Computed values

Calculations on orthorhombic TiAl2 (Cmmm, No. 65) (Al-rich by 0.2 at.%, lattice parameter a smaller than b) with RPBE + transition-state theory with r2SCAN vibrations (remark: the same calculation in r2SCAN missed its lab check on diffusion in compounds; a lower path may exist) yield a diffusion activation energy Q in the c direction at 300 °C for net transport of entire formula units (not tracer diffusion) of 3.15 eV, a log10[Df.u. (cm² s⁻¹)] for net mass transport, not tracer diffusion, at 100 °C, ∥ c of -45.0, a log10[Df.u. (cm² s⁻¹)] for net mass transport, not tracer diffusion, at 300 °C, ∥ c of -30.2 and a log10[Df.u. (cm² s⁻¹)] for net mass transport, not tracer diffusion, at 400 °C, ∥ c of -26.1.
With PBEsol + transition-state theory with r2SCAN vibrations, we obtain for orthorhombic IrSi (iridium monosilicide) (Pnma, No. 62) (at stoichiometry) (remark: the same calculation in r2SCAN missed its lab check on diffusion in compounds; the perfect crystal would probably distort at 0 K; a lower path may exist; the crystal distorts easily, so it may depend on the cell; may not be converged with the cell's size) a diffusion activation energy Q in the c direction at 300 °C for net transport of entire formula units (not tracer diffusion) of 4.04 eV, a log10[Df.u. (cm² s⁻¹)] for net mass transport, not tracer diffusion, at 100 °C, ∥ c of -56.6, a log10[Df.u. (cm² s⁻¹)] for net mass transport, not tracer diffusion, at 300 °C, ∥ c of -37.5 and a log10[Df.u. (cm² s⁻¹)] for net mass transport, not tracer diffusion, at 400 °C, ∥ c of -32.2.
With RPBE + transition-state theory with r2SCAN vibrations, we obtain for NiSi (Pnma) (0.2 at.% excess Ni) (remark: the same calculation in r2SCAN missed its lab check on diffusion in compounds; a lower path may exist) an activation energy for net-transport (non-tracer) diffusion of whole formula units along the a axis at 300 °C of 2.15 eV, a common logarithm of the a-axis net-transport diffusivity (not the tracer value) of whole formula units in cm²/s at 100 °C of -31.0, a common logarithm of the a-axis net-transport diffusivity (not the tracer value) of whole formula units in cm²/s at 300 °C of -21.3 and a common logarithm of the a-axis net-transport diffusivity (not the tracer value) of whole formula units in cm²/s at 400 °C of -18.5.
With RPBE + transition-state theory with r2SCAN vibrations, we obtain for Ni5Al3 (Cmmm) (stoichiometric crystal, with the a axis shorter than b) (remark: the same calculation in r2SCAN missed its lab check on diffusion in compounds; a lower path may exist) an activation energy for net-transport (non-tracer) diffusion of whole formula units along the a axis at 300 °C of 3.29 eV, a common logarithm of the a-axis net-transport diffusivity (not the tracer value) of whole formula units in cm²/s at 100 °C of -44.3, a common logarithm of the a-axis net-transport diffusivity (not the tracer value) of whole formula units in cm²/s at 300 °C of -28.8 and a common logarithm of the a-axis net-transport diffusivity (not the tracer value) of whole formula units in cm²/s at 400 °C of -24.5.
Calculations on hexagonal NbSi2 (niobium disilicide) (P6222, No. 180) (Nb-rich by 0.2 at.%) with PBEsol + transition-state theory with r2SCAN vibrations (remark: the same calculation in r2SCAN missed its lab check on diffusion in compounds; a lower path may exist) yield an Ea of the formula-unit net-transport diffusivity (not tracer) at 300 °C, ⊥ c of 2.11 eV, a common logarithm of the basal-plane net-transport diffusivity (not the tracer value) of whole formula units in cm²/s at 100 °C of -34.1, a common logarithm of the basal-plane net-transport diffusivity (not the tracer value) of whole formula units in cm²/s at 300 °C of -23.9 and a common logarithm of the basal-plane net-transport diffusivity (not the tracer value) of whole formula units in cm²/s at 400 °C of -21.2.
With r2SCAN + transition-state theory with r2SCAN vibrations, we obtain for LuSi (Cmcm) (stoichiometric crystal) (remark: this method missed its lab check on diffusion in compounds; a lower path may exist) an activation energy for net-transport (non-tracer) diffusion of whole formula units along the a axis at 300 °C of 4.88 eV, a common logarithm of the a-axis net-transport diffusivity (not the tracer value) of whole formula units in cm²/s at 100 °C of -65.3, a common logarithm of the a-axis net-transport diffusivity (not the tracer value) of whole formula units in cm²/s at 300 °C of -42.3, a common logarithm of the a-axis net-transport diffusivity (not the tracer value) of whole formula units in cm²/s at 400 °C of -35.9, a pre-exponential factor of the net-transport (non-tracer) diffusion coefficient of whole formula units along the a axis of 4 cm²/s and a ΔV* for diffusion of whole formula units ∥ a (net transport, not tracer) of 0.32 atomic volumes.
Calculations on hexagonal Al3Zr4 (P6/mmm, No. 191) (Zr-rich by 0.2 at.%) with RPBE + transition-state theory with r2SCAN vibrations (remark: the same calculation in r2SCAN missed its lab check on diffusion in compounds; leaves out a mechanism that could be faster; a lower path may exist) yield a diffusion activation energy Q in the c direction at 300 °C for net transport of entire formula units (not tracer diffusion) of 5.78 eV, a log10[Df.u. (cm² s⁻¹)] for net mass transport, not tracer diffusion, at 100 °C, ∥ c of -73.7, a log10[Df.u. (cm² s⁻¹)] for net mass transport, not tracer diffusion, at 300 °C, ∥ c of -46.5 and a log10[Df.u. (cm² s⁻¹)] for net mass transport, not tracer diffusion, at 400 °C, ∥ c of -38.9.
Calculations on monoclinic Mo3Al8 (C2/m, No. 12) (Al-rich by 0.2 at.%, β = 101°) with PBEsol + transition-state theory with r2SCAN vibrations (remark: the same calculation in r2SCAN missed its lab check on diffusion in compounds; a lower path may exist) yield a diffusion activation energy Q in the c direction at 300 °C for net transport of entire formula units (not tracer diffusion) of 4.53 eV, a log10[Df.u. (cm² s⁻¹)] for net mass transport, not tracer diffusion, at 100 °C, ∥ c of -61.4, a log10[Df.u. (cm² s⁻¹)] for net mass transport, not tracer diffusion, at 300 °C, ∥ c of -40.0 and a log10[Df.u. (cm² s⁻¹)] for net mass transport, not tracer diffusion, at 400 °C, ∥ c of -34.1.
Calculations on PdSi (Pnma) (0.2 at.% excess Si) with r2SCAN + transition-state theory with r2SCAN vibrations (remark: this method missed its lab check on diffusion in compounds; a lower path may exist) yield a diffusion activation energy Q in the c direction at 300 °C for net transport of entire formula units (not tracer diffusion) of 2.36 eV, a log10[Df.u. (cm² s⁻¹)] for net mass transport, not tracer diffusion, at 100 °C, ∥ c of -34.0, a log10[Df.u. (cm² s⁻¹)] for net mass transport, not tracer diffusion, at 300 °C, ∥ c of -22.4, a log10[Df.u. (cm² s⁻¹)] for net mass transport, not tracer diffusion, at 400 °C, ∥ c of -19.3, a D0,c(formula unit), net transport, not tracer of 0.02 cm²/s and an activation volume of the effective mass-transport diffusion coefficient of complete formula units, non-tracer, ∥ c of 0.84 atomic volumes.
Calculations on CoSi2 (Fm-3m) (0.2 at.% excess Si) with RPBE + transition-state theory with r2SCAN vibrations (remark: the same calculation in r2SCAN missed its lab check on diffusion in compounds; a lower path may exist) yield an Arrhenius activation energy of the mass-transport diffusion coefficient of complete formula units (not a tracer coefficient) at 300 °C of 2.70 eV.
With r2SCAN + transition-state theory with r2SCAN vibrations, we obtain for cubic AlMo3 (Pm-3n, No. 223) (Al-rich by 0.2 at.%) (remark: this method missed its lab check on diffusion in compounds; a lower path may exist) an Arrhenius activation energy of the mass-transport diffusion coefficient of complete formula units (not a tracer coefficient) at 300 °C of 5.60 eV, a lg(D/(cm²/s)) for net, non-tracer transport of entire formula units, T = 100 °C of -77.2, a lg(D/(cm²/s)) for net, non-tracer transport of entire formula units, T = 300 °C of -50.8, a lg(D/(cm²/s)) for net, non-tracer transport of entire formula units, T = 400 °C of -43.5, a frequency factor D0 for net diffusion of complete formula units, not tracer diffusion of 0.03 cm²/s and a formula-unit diffusion activation volume for net mass transport, not tracer diffusion of 0.91 atomic volumes.
With RPBE + transition-state theory with r2SCAN vibrations, we obtain for trigonal Al3Pd2 (P-3m1, No. 164) (Pd-rich by 0.2 at.%) (remark: the same calculation in r2SCAN missed its lab check on diffusion in compounds; a lower path may exist) an Ea of the formula-unit net-transport diffusivity (not tracer) at 300 °C, ⊥ c of 1.87 eV, a common logarithm of the basal-plane net-transport diffusivity (not the tracer value) of whole formula units in cm²/s at 100 °C of -27.6, a common logarithm of the basal-plane net-transport diffusivity (not the tracer value) of whole formula units in cm²/s at 300 °C of -18.8 and a common logarithm of the basal-plane net-transport diffusivity (not the tracer value) of whole formula units in cm²/s at 400 °C of -16.3.
Calculations on Al3Ti (I4/mmm) (0.2 at.% excess Ti, D022 structure) with RPBE + transition-state theory with r2SCAN vibrations (remark: the same calculation in r2SCAN missed its lab check on diffusion in compounds) yield an Ea of the formula-unit net-transport diffusivity (not tracer) at 300 °C, ⊥ c of 2.79 eV, a common logarithm of the basal-plane net-transport diffusivity (not the tracer value) of whole formula units in cm²/s at 100 °C of -40.4, a common logarithm of the basal-plane net-transport diffusivity (not the tracer value) of whole formula units in cm²/s at 300 °C of -27.2 and a common logarithm of the basal-plane net-transport diffusivity (not the tracer value) of whole formula units in cm²/s at 400 °C of -23.6.
Calculations on CuAl (C2/m) (0.2 at.% excess Al, cell with β = 125°) with r2SCAN + transition-state theory with r2SCAN vibrations (remark: this method missed its lab check on diffusion in compounds; leaves out a mechanism that could be faster; a lower path may exist) yield a diffusion activation energy Q in the c direction at 300 °C for net transport of entire formula units (not tracer diffusion) of 1.88 eV, a log10[Df.u. (cm² s⁻¹)] for net mass transport, not tracer diffusion, at 100 °C, ∥ c of -26.2, a log10[Df.u. (cm² s⁻¹)] for net mass transport, not tracer diffusion, at 300 °C, ∥ c of -17.5, a log10[Df.u. (cm² s⁻¹)] for net mass transport, not tracer diffusion, at 400 °C, ∥ c of -15.1, a D0,c(formula unit), net transport, not tracer of 0.1 cm²/s and an activation volume of the effective mass-transport diffusion coefficient of complete formula units, non-tracer, ∥ c of -0.22 atomic volumes.
Calculations on Al3Y (P63/mmc) (0.2 at.% excess Al) with PBEsol + transition-state theory with r2SCAN vibrations (remark: the same calculation in r2SCAN missed its lab check on diffusion in compounds; a lower path may exist) yield a diffusion activation energy Q in the c direction at 300 °C for net transport of entire formula units (not tracer diffusion) of 3.47 eV, a log10[Df.u. (cm² s⁻¹)] for net mass transport, not tracer diffusion, at 100 °C, ∥ c of -48.4, a log10[Df.u. (cm² s⁻¹)] for net mass transport, not tracer diffusion, at 300 °C, ∥ c of -32.0 and a log10[Df.u. (cm² s⁻¹)] for net mass transport, not tracer diffusion, at 400 °C, ∥ c of -27.5.
With PBEsol + transition-state theory with r2SCAN vibrations, we obtain for cubic AlPd (P213, No. 198) (Pd-rich by 0.2 at.%) (remark: the same calculation in r2SCAN missed its lab check on diffusion in compounds) an Arrhenius activation energy of the mass-transport diffusion coefficient of complete formula units (not a tracer coefficient) at 300 °C of 2.11 eV, a lg(D/(cm²/s)) for net, non-tracer transport of entire formula units, T = 100 °C of -33.0, a lg(D/(cm²/s)) for net, non-tracer transport of entire formula units, T = 300 °C of -23.0 and a lg(D/(cm²/s)) for net, non-tracer transport of entire formula units, T = 400 °C of -20.3.